First-principles data

Task: estimate the r2SCAN + T-matrix and Boltzmann transport result for a gallium atom occupying a carbon lattice site in 3C-silicon carbide (N_defect = 1e20 cm^-3, charge state -1, free-carrier scattering omitted) (remark: this method missed its lab check on dopants that give free carriers; the defect's scattering is probably a little low; may not be converged in the phonon mesh).
Answer: lattice thermal conductivity (T = 300 K, boundary mean free path Λb = 20 nm) 28.1 W/(m K), lattice thermal conductivity (T = 300 K, boundary mean free path Λb = 100 nm) 58.5 W/(m K) and lattice thermal conductivity (T = 300 K, boundary mean free path Λb = 1000 nm) 95.6 W/(m K)